crystal  symmetry  functional  result
trigonal HfTaNb  P3m1  PBEsol+SOC  density of states within about 0.2 eV of the Fermi level 1.283 states/eV per atom; mean Fermi velocity 2.984 10⁵ m/s
rhombohedral Cd3N2 (cadmium nitride)  R-3c  HSE06  density of states within about 0.2 eV of the Fermi level 0.084 states/eV per atom